Calculated properties

At the r2SCAN with HSE06 band edges level, a Pt atom occupying a Ba lattice site (Pt_Ba) in tetragonal BaTiO3 [No. 99] (remark: the perfect host is probably unstable at 0 K; spin-orbit coupling matters here, and is left out; less sure for a partly filled d or f shell; the host's gap is unsure) shows a transition level above valence band (+5/+1) of 0.93 eV, a transition level below conduction band (+5/+1) of 2.38 eV, a transition level above valence band (+1/0) of 1.40 eV and a transition level below conduction band (+1/0) of 1.91 eV.

At the r2SCAN+rVV10 with HSE06 band edges + a hydrogenic model with r2SCAN's band mass level, K at an interstitial site (K_i) in rocksalt PbSe (remark: a lower state may be missing; the guest may have taken a host atom's site; spin-orbit coupling matters here, and is left out; this method missed its lab check) shows a transition level above valence band (+1/0) of 0.72 eV and a transition level below conduction band (+1/0) of 0.00 eV.

According to DD-r2SCAN, the O–vacancy pair (V_C–O_C) in cubic C [No. 227] (net magnetization 1 μB (q = +1), 2 μB (q = 0)) (remark: may be a broken-symmetry spin state) has a transition level above valence band (+1/0) of 1.91 eV and a transition level below conduction band (+1/0) of 3.68 eV.

According to DFT-r2SCAN, Ag on Zn's site next to a vacancy of Zn in zinc-blende ZnS [F-43m] (in its lowest form at each charge) (remark: the pair may not be bound; not checked against measurements) has a transition level above valence band (-2/-3) of 1.54 eV, a pressure coefficient of the transition level's height above the valence band (-2/-3) of 10 meV/GPa and a pressure coefficient of the transition level's depth below the conduction band (-2/-3) of 48 meV/GPa.

According to DD-RSH-CAM, C on Se's site in alpha-GeSe [Pnma] (remark: may be too deep; a less sure level) has a transition level above valence band (0/-1) of 0.18 eV.

According to DD-r2SCAN, a C self-interstitial paired with a vanadium atom occupying a Si lattice site in 4H-SiC (charge-state-specific ground-state geometry) (remark: not checked against measurements) has a transition level above valence band (0/-1) of 2.20 eV, a pressure coefficient of the transition level's height above the valence band (0/-1) of 0 meV/GPa and a pressure coefficient of the transition level's depth below the conduction band (0/-1) of 3 meV/GPa.

According to DD-r2SCAN, the Co–Zn complex (Co_i–Zn_Si) in diamond cubic Si (charge-state-specific ground-state geometry) (remark: the spin is unsure) has a transition level above valence band (+1/0) of 0.08 eV, a pressure coefficient of the transition level's height above the valence band (+1/0) of -4 meV/GPa and a pressure coefficient of the transition level's depth below the conduction band (+1/0) of -13 meV/GPa.

At the HISS level, the H–Ti complex (H_i–Ti_Hf) in baddeleyite-type HfO2 (total magnetization (μB): 1 for q = 0, 0 for q = -1, metastable minimum for q = 0) (remark: one charge is never the lowest (negative U); this method missed its lab check) shows a transition level above valence band (0/-1) of 5.36 eV and a transition level below conduction band (0/-1) of 1.22 eV.

At the DFT-HSE06 level, Cr on Al's site in YAG (Y3Al5O12) [Ia-3d] (on the 16a site with 6 O neighbours at a mean 1.92 Å) (remark: less sure for a partly filled d or f shell; the host's gap may be too narrow; this method missed its lab check) shows a transition level above valence band (+1/0) of 1.61 eV and a transition level below conduction band (+1/0) of 4.68 eV.

According to r2SCAN+rVV10 with HSE06 band edges, Pt on Zn's site in MgZnSe2 [P-4m2] (an ordered alloy) (remark: spin-orbit coupling matters here, and is left out; less sure for a partly filled d or f shell; a charge may not be stable; the host's gap may be too narrow) has a transition level above valence band (+2/+1) of 0.03 eV and a transition level below conduction band (+2/+1) of 2.91 eV.

According to DFT-HSE06, a Sr atom occupying an Al lattice site (Sr_Al) in tetragonal Al2SbAs [No. 115] (alloy with ordered site occupancies) (remark: spin-orbit coupling matters here, and is left out; a charge may not be stable; not checked against measurements) has a transition level above valence band (+1/0) of 0.19 eV, a transition level below conduction band (+1/0) of 1.15 eV, a transition level above valence band (0/-1) of 0.40 eV and a transition level below conduction band (0/-1) of 0.94 eV.

According to r2SCAN with HSE06 band edges, a Sb atom occupying an Al lattice site (Sb_Al) in cubic gallium aluminum arsenide (Ga7AlAs8) [No. 216] (alloy with ordered site occupancies) (remark: spin-orbit coupling matters here, and is left out) has a transition level above valence band (+2/+1) of 0.73 eV, a transition level below conduction band (+2/+1) of 0.75 eV, a transition level above valence band (+1/0) of 1.22 eV and a transition level below conduction band (+1/0) of 0.26 eV.